Simulation summary

At the r2SCAN level, LiScO₂ (R-3m, no. 166) shows a magnetization M of 0.00 μB per atom.